Simulation summary

ωB97M-V/SMD//B3LYP-D4 with no outer waters predicts that [Ca(C2H4O7P2)(H2O)5]²⁻ in aqueous solution (pentagonal bipyramidal, singlet, ligand bound by 2 phosphoryl O, protonated at alcohol O; ligand, in any protonation state: 1-hydroxyethane-1,1-diphosphonate) has an intrinsic atomic orbital charge on Ca of 1.76 e, an intrinsic atomic orbital charge on the 1-hydroxyethane-1,1-diphosphonate ligand of -3.52 e, a mean intrinsic atomic orbital charge per water ligand of -0.05 e and an intrinsic atomic orbital charge on the most positive H of 0.427 e.